Simulation summary

Compound, Method, Energy relative to the constituent binaries [meV atom⁻¹]
"Al2GaInN4 (2H polytype, 16 µm layer, dopant conc. 2E+15 cm⁻³)", DFT-PBEsol, 67.5
In2AsP at +1.8% strain, DFT-PBEsol, 5.9
20 µm thick 3C-SiC layer doped at 4 × 10¹⁵ cm⁻³, DFT-PBEsol, 0.0
10 µm wurtzite BN layer with a doping concentration of 2×10¹⁶ cm⁻³, DFT-PBEsol, 16.4
20-µm-thick 3C-AlGaN2 drift layer with a doping concentration of 1.4 × 10¹⁶ cm⁻³, DFT-PBEsol, 16.0
Al4AsSb3 with a thickness of 1.5 µm and a doping concentration of 1 × 10¹⁵ cm⁻³, DFT-PBEsol, 23.0
10 µm thick 4H-C layer doped at 1 × 10¹⁶ cm⁻³, DFT-PBEsol, 9.4
10 µm thick 3C-GaN layer doped at 8 × 10¹⁵ cm⁻³, DFT-PBEsol, 6.5
Ga3InSb4 (ε = −1.2%), DFT-PBEsol, 13.3
10 um 4H-Al3GaN4 (dopant conc. 2E+15 cm-3), DFT-PBEsol, 12.8
(GeSi)(Si) with a thickness of 0.5 µm and a doping concentration of 2 × 10¹⁵ cm⁻³, DFT-PBEsol, 7.9
"1.4 µm of GaIn3P4, doped to 2.2e16 cm⁻³", DFT-PBEsol, 16.0
10 um 4H-AlGaN2 (dopant conc. 2E+15 cm-3), DFT-PBEsol, 14.6
GaIn3Sb4 (ε = −0.5%), DFT-PBEsol, 10.3
AlInAs2 film of thickness 1.4 µm and doping density 3 × 10^16 cm^-3, DFT-PBEsol, 10.8
GaSb (ε = +2%), DFT-PBEsol, 0.0